Calculated properties

## ordered Hf₀.₅Ti₀.₅Ni, (11-20)-oriented film, thickness ≈ 8 Å, indices referred to the ordered cell, Pt substituted for the outermost Ni
r2SCAN meta-GGA results
workfunction: 4.16 eV

## BaPt2In (P63/mmc), (10-10) surface, 8.0 Å film
r2SCAN+SOC results
workfunction: 3.58 eV

## Sc₂RuSn (P4/mmm), (110) face, t_film = 6.8 Å
HSE03 results
workfunction: 4.00 eV

## FeCo₆Ni₂, (001)-oriented film, thickness ≈ 10 Å, indices referred to the ordered cell, Mn substituted for the outermost Co
DFT-LDA results
workfunction: 4.39 eV

## Ti₅Ru₆As, (001)-oriented film, with a thickness of about 13 Å, orientation given in the ordered crystal's own axes
GGA-PBEsol results
workfunction: 4.66 eV

## perovskite calcium ferrate(IV) (Pnma), (100) face, t_film = 7.9 Å
r2SCAN+rVV10 results
workfunction: 5.98 eV

## Co₂Ni₇, (11-20)-oriented film, parent-cubic {211} orientation, with a thickness of about 8 Å
r2SCAN meta-GGA results
workfunction: 4.61 eV

## Pd₃Au₂AgSn₆ (C2/m), (100) face, t_film = 13.2 Å
GGA-PBEsol results
workfunction: 4.40 eV

## CaLa₂As₂ (P4/mbm), (100) face, t_film = 4.0 Å
HSE06 hybrid DFT results
workfunction: 3.06 eV

## TiNbGe₂Si₂ (C2), (100) face, t_film = 4.3 Å
GGA-PBEsol results
workfunction: 4.40 eV

## ScAgZn₂ (F-43m), (110) face, t_film = 4.5 Å
HSE06 hybrid DFT results
workfunction: 3.97 eV

## CaLa₂Zn (Immm), (010) face, t_film = 10.8 Å
r2SCAN meta-GGA results
workfunction: 2.77 eV